First-principles data

| compound | symmetry | case | theory | remark | average DOS within approximately ±0.4 eV of the Fermi level [states/eV per atom] |
|---|---|---|---|---|---|
| PtSnNb2S8 | - | nanosheet | GGA-PBEsol | - | 0.321 |
| Zr6CuGa2 | P31m | Cd substituting for Ga, 1 in 12 | HSE | doubtful: the cells may differ in a second way, such as a distortion that only some of them made, so their differences needn't come from the stated change | 0.789 |